First-principles data

Task: estimate the HSE06 result for the (Ca_Al + Ti_Al) complex in AlN (charge +1, spin 1/2, about C1 symmetry, nucleus: Al with 4 N at 1.85 to 1.90 Å, 1.9 Å from the atom with the most spin, the lower in isotropic coupling's size of 2 such) (remark: the isotropic part lacks core polarization).
Answer: smallest-magnitude principal component of A(²⁷Al) -25.6 MHz, intermediate-magnitude principal component of A(²⁷Al) -27.6 MHz and largest-magnitude principal component of A(²⁷Al) -28.4 MHz